Crystal, Space group, Case, Theory, Remark, Result
Li3Hg2In3Se8, P-4, -, HSE, -, calculated band gap 1.8 eV
Ag1 In1 Pt1 Sc1, #216, -, HSE, -, density of states within about 0.2 eV of the Fermi level 0.404 states/eV per atom; mean Fermi velocity 7.049 10⁵ m/s
BaAu4As2, C2/m, "(100) surface, 8.0 Å film", r²SCAN+D3(BJ)-ATM+SOC, -, calculated band gap 0.0 eV
Au1 Cu2 In1 S4, #121, "neutral missing copper atom (VCu), 32-atom host supercell, chemical potentials taken from the elemental phases", HSE, doubtful: it includes the strain energy of another functional's geometry, defect formation energy 2.1 eV
Ag1 Au1, #187, "cadmium at the gold position (CdAu), x_Cd = 8.33%", r²SCAN, -, mean distance from the doped site to its 12 nearest neighbours 2.924 Å
Bi2 Pt3 Se2, #199, "lead at the platinum position (PbPt), substituted fraction x = 1/12", r²SCAN+SOC, doubtful: it includes the strain energy of another functional's geometry, substitution energy 1.2 eV
W2MoN3, P-6m2, "(11-20) surface, 7.1 Å film", GGA-PBEsol, -, surface energy 2.2 J/m²
Mg3Ir2Cu, Cmmm, "(100) surface, 4.3 Å film", r²SCAN, -, surface energy 1.3 J/m²
LiLa2NbO6, P21/c, -, HISS, -, calculated band gap 5.9 eV
C1 Mo5 N7 Nb3, #6, "neutral niobium-on-molybdenum antisite defect (NbMo) (site 2 of 5), 32-atom host supercell, chemical potentials taken from the elemental phases", GGA-PBEsol, -, defect formation energy -1.2 eV
Au3 Hg4 Mg2, #12, -, WC, doubtful: it includes the strain energy of another functional's geometry, energy of formation -0.4 eV per atom
Al4 Hf1 Ta1, #216, "neutral aluminum-on-hafnium antisite defect (AlHf), supercell of 48 atoms", HSEsol, -, density of states within about 0.4 eV of the Fermi level 0.356 states/eV per atom